Task: estimate the DFT (PBEsol) result for Ta2O5 (space group Cmmm) (-2% biaxial strain in the (100) plane).
Answer: a 3.902 Å, unit-cell edge length b 12.75 Å, c lattice constant 3.791 Å, mass per unit volume 7.779 g/cm^3, mean distance to the closest neighbouring atom 1.923 Å and smallest first-neighbour distance of tantalum 1.890 Å
As measured, unstrained Ta2O5 (α, tetragonal) has a density of 8.37 g/cm³.